DFT results

[HISS] a Si dangling bond (backed by three O) with added SH near the interface of SiO2 on the polar faces of 4H-SiC, 4.6 Å into the amorphous SiO2 from interface 1, the Si face, (0001), of 4H-SiC against SiO2 (remark: one site in one model; shallow levels aren't counted; a lower structure may be missing): stable charge across the gap of 4H-SiC = 0.00 e